Q: What does GGA-PBEsol give for Cs4RuO4 (space group C2/m) (remark: doubtful: the gap is so narrow that the bands may be inverted)?
A: The directionally averaged hole effective mass (harmonic mean) is 3.596 m₀.